Task: estimate the r2SCAN shifted to the HSE06 gap result for ZnVTeO6 (C2/c).
Answer: refractive index at 589 nm at 13° to the c axis 2.02, n(589 nm) at 14° from the a axis 2.29 and b-axis refractive index at 589 nm 2.48

Q: What does HSE06 give for H2SO5 (Pbca)?
A: The theoretical energy band gap is 7.26 eV.

Q: What does r2SCAN shifted to the HSE06 gap give for KTbCu2F8 (I422)?
A: The refractive index n (λ → ∞) is 1.48, the high-frequency dielectric constant ε∞ is 2.19, the index of refraction at 589 nm is 1.49, the zero-frequency electronic birefringence Δn(0) is 0.019, the birefringence (λ = 589 nm) is 0.021 and the Abbe no. is 83.

Q: What does r2SCAN+rVV10 give for C12H13NO4S (P-1)?
A: The nearest-neighbour H–N distance is 1.02 Å, the nearest-neighbour C–H distance is 1.08 Å, the nearest-neighbour C–O distance is 1.23 Å, the NN C–C separation is 1.38 Å and the nearest-neighbour O–S distance is 1.45 Å.

Q: What does HSE06 give for CeAsOSe2 (P2_1/m)?
A: The theoretical energy band gap is 0.00 eV.

Task: estimate the r2SCAN+rVV10 result for C4H7Cl3O (P21/c).
Answer: n-type DOS effective mass 3.1 mₑ, NC (300 K) 1.4e+20 per cm³, energy of the next conduction band above the lowest one 0.00 eV, hole mass 6.2 mₑ, density-of-states mass md* for holes 7.8 mₑ and NV (300 K) 5.5e+20 per cm³

Q: What does r2SCAN+rVV10 give for Ba8PN2 (C2/m)?
A: The incompressibility is 8 GPa.

Q: What does r2SCAN give for FeRh2Zn (Fm-3m)?
A: The formation energy from the elements is -0.40 eV atom⁻¹.

Q: What does r2SCAN give for NbRh5Ge (P4/mmm)?
A: The unscreened intraband plasma energy is 4.79 eV, the minimum Drude plasma frequency over polarization directions is 4.63 eV, the lowest volume plasmon energy Ep is 22.08 eV, the solar absorptance of an opaque sample is 39 %, the T_vis of a 10 nm film is 13 % and the width of the photon-energy range with hyperbolic dispersion is 0.00 eV.

Task: estimate the r2SCAN result for Pd5Cu5Au2 (C2/m).
Answer: average QTAIM atomic volume of Pd 15.4 Å³, average QTAIM atomic volume of Cu 11.2 Å³ and average QTAIM atomic volume of Au 17.6 Å³

Task: estimate the r2SCAN result for ZrPt5As (P4/mmm).
Answer: average interband contribution to Im(ε) in the 800–2500 nm range 35

Q: What does r2SCAN give for SrCaAg3 (Cmcm)?
A: The mean atoms-in-molecules (AIM) charge on Sr is 1.40 e, the mean atoms-in-molecules (AIM) charge on Ca is 1.35 e and the mean atoms-in-molecules (AIM) charge on Ag is -0.92 e.